Calculated properties

At the PBEsol+DMFT level, Pd substituting for B in BN in F-43m (1 in 27) shows a largest lasting moment of a d shell in the paramagnet of 0.394 μB and a largest instantaneous moment of a d shell of 1.103 μB.

At the PBEsol+DMFT level, a (100) slab of SrRh₂Zn₂ in I4/mmm (10.6 Å film) shows a largest lasting moment of a d shell in the paramagnet of 0.117 μB, a largest instantaneous moment of a d shell of 1.031 μB and a mass enhancement of the quasiparticles of 1.161.

At the PBEsol+DMFT level, a (010)-oriented film of Ti₂GaGe₃ (about 11 Å thick (on the ordered crystal's own axes)) shows a largest lasting moment of a d shell in the paramagnet of 0.419 μB, a largest instantaneous moment of a d shell of 1.707 μB and a mass enhancement of the quasiparticles of 1.197.

At the PBEsol+DMFT level, a Ru atom occupying a Fe lattice site (Ru_Fe) (next to 4 Cr and 4 Fe) in VCrFe₂ in F4̄3m (12.5% Ru) shows a largest lasting moment of a d shell in the paramagnet of 1.523 μB and a largest instantaneous moment of a d shell of 2.214 μB.